- ε-TaN (10-11) (space group P-62m), thickness t = 4.9 Å: DFT-PBEsol mean distance to the nearest neighbour 2.016 Å, distance between the film's outermost nuclei 4.186 Å, shortest distance between two atoms 1.988 Å
- L21 VMn2Al (110), thickness t = 8.1 Å: DFT-PBEsol (remark: doubtful) mean distance to the nearest neighbour 2.426 Å, distance between the film's outermost nuclei 6.444 Å, shortest distance between two atoms 2.350 Å
- D023 ZrAl3 (space group I4/mmm), (100) surface, 4.0 Å film: DFT-PBEsol mean distance to the nearest neighbour 2.737 Å, distance between the film's outermost nuclei 2.941 Å, shortest distance between two atoms 2.617 Å
- TaNb (space group Cmmm), (010) surface, 18.6 Å film: DFT-PBEsol mean distance to the nearest neighbour 2.794 Å, distance between the film's outermost nuclei 16.03 Å, shortest distance between two atoms 2.754 Å
- monoclinic Ni1 O3 P1 (space group C2/m), 2D sheet, 1L nanosheet: rev-vdW-DF2 (remark: not the ground state) mean distance to the nearest neighbour 1.678 Å, height between the outermost atoms 2.678 Å, lattice constant a 4.860 Å
- TiVSnS6 (space group Cm), sheet, 2 layers: PBE+D3(BJ) mean distance to the nearest neighbour 2.401 Å, height between the outermost atoms 8.557 Å, mean spacing of the layers 5.565 Å
- PbZnSe2 (space group R3m), sheet, 4 layers: PBE+D3(BJ) mean distance to the nearest neighbour 2.592 Å, height between the outermost atoms 28.68 Å, mean spacing of the layers 7.904 Å
- monoclinic Sn1 Te8 Ti2 Zr1 (space group P2/m), 2D sheet, 2-layer stack: PBE+D3(BJ) mean distance to the nearest neighbour 2.791 Å, height between the outermost atoms 10.10 Å, mean spacing of the layers 6.480 Å